Q: What does WC give for C$_\text{N}$ (q = 0) (site 2 of 2) in Hf$_{2}$TiCN$_{2}$ in Imm2, orthorhombic (30-site supercell)?
A: The electronic density of states near the Fermi level (within about 0.4 eV) is 0.291 states/eV per atom.